First-principles data

compound & case & theory & boron-11 quadrupole coupling constant (QCC) [MHz] & Voronoi spin population of the atom [electrons] \\
\hline
hexagonal boron nitride & Si at the B position, at the measured lattice, charge 0, spin 1/2, about C3v symmetry, nucleus: B with 3 N at 1.45 Å, 4.05 Å from the atom with the most spin, mean of 3 alike & r2SCAN on HSE06 geometries & 3.75 & 0.001 \\